Computed values

| Formula | Space group | System | Theory | Remark | Result |
|---|---|---|---|---|---|
| Mn-Fe-Pd-Ni compound Mn2Fe2PdNi5 | Pmmm, no. 47 | - | PBEsol+SOC | - | net magnetic moment μ 1.4 μ_B/atom |
| yttrium palladium silicide YPd2Si | P63/mmc, no. 194 | (10-10) surface plane, 11.0 Å slab | HISS | doubtful | density of states N(E) averaged over approximately E_F ± 0.2 eV 0.391 states/eV per atom |
| lanthanum cobalt arsenide LaCoAs2 | C2/m, no. 12 | Cu replacing Co (Cu_Co), substituted fraction x = 1/8 | HSE06 hybrid DFT | doubtful: the cell isn't fully relaxed | density of states N(E) averaged over approximately E_F ± 0.4 eV 0.122 states/eV per atom; spin polarization near the Fermi level -11.25 %; net spin magnetisation per cell 15.56 Bohr magnetons; maximum local spin moment 2.344 Bohr magnetons |
| copper tin sulfide Cu2SnS3 | Cmc21, no. 36 | (100) surface plane, 5.7 Å slab | HSE06 hybrid DFT | - | calculated E_g^dir 2.083 eV |
| InGaPSb | P3m1, no. 156 | (11-20) surface plane, 8.4 Å slab | r2SCAN+rVV10 | - | ionization potential 5.0 eV |
| Zr-Cu-Ga compound Zr2Cu2Ga3 | P21/m, no. 11 | neutral interstitial H (H_i), 28 atoms per supercell, pure elements as reference | HSE06 hybrid DFT | doubtful: it includes the strain energy of another functional's geometry | energy of formation -0.1 eV |
| Au3Cu2Zn3 | P-62m | - | PET-OMat-S (machine-learned potential) | - | B_0 110 GPa |
| GeSi7 | R-3m, no. 166 | Sb replacing Si (Sb_Si) (next to 6 Si), substituted fraction x = 1/28 | SG4 | - | substitutional energy 0.4 eV |
| mercury zinc sulfide HgZnS2 | Pna21, no. 33 | (010) surface plane, 11.9 Å slab | EV93 | - | ionization potential 5.6 eV |
| magnesium molybdenum selenide MgMoSe4 | P2/c, no. 13 | - | r2SCAN meta-GGA | - | E_form -0.6 eV atom⁻¹ |
| Ba-Pd-In compound BaPdIn | C2/m, no. 12 | (001) surface plane, 5.7 Å slab | HSE06 hybrid DFT | - | vacuum work function 2.1 eV |
| magnesium aluminum boride MgAlB4 | P6/mmm, no. 191 | Ag replacing Mg (Ag_Mg), substituted fraction x = 1/4 | HSE06 hybrid DFT | - | density of states N(E) averaged over approximately E_F ± 0.4 eV 0.097 states/eV per atom |
| calcium zirconium oxide CaZrO3 | I4/mcm, no. 140 | - | HSE06 hybrid DFT | - | calculated bandgap energy 5.4 eV |
| wolframite InTaO4 | P2/c, no. 13 | C replacing O (C_O) (next to 1 In and 2 Ta), substituted fraction x = 1/16 | GW (G₀W₀@r2SCAN) | - | calculated largest spacing between adjacent energy levels near the Fermi level 2.450 eV; calculated HOMO-LUMO gap 2.450 eV |
| Ti-W-Ru compound Ti2WRu | P4/mmm, no. 123 | Pd replacing Ru (Pd_Ru), doped with 25% palladium | r2SCAN+SOC | - | density of states N(E) averaged over approximately E_F ± 0.4 eV 0.757 states/eV per atom |
| magnesium cadmium zinc selenide Mg2CdZn2Se5 | R3m, no. 160 | (11-20) surface plane, 8.2 Å slab | DFT (PBEsol) | - | E_surf 0.4 J/m² |